## LaGdPt2Bi2 (P-4m2, No. 115)
DFT-PBEsol results
remark: doubtful: it includes the strain energy of another functional's geometry
formation energy referenced to the F-43m phases of GdPtBi and LaPtBi: 6.262 meV per atom